Q: What does DFT-r2SCAN give for paraelectric TaLiO3 (shear strain of +2.25% between the [0001] and [1-100] directions)?
A: The strain energy per atom is 2.066 meV/atom and the shear stress σs is 2.768 GPa.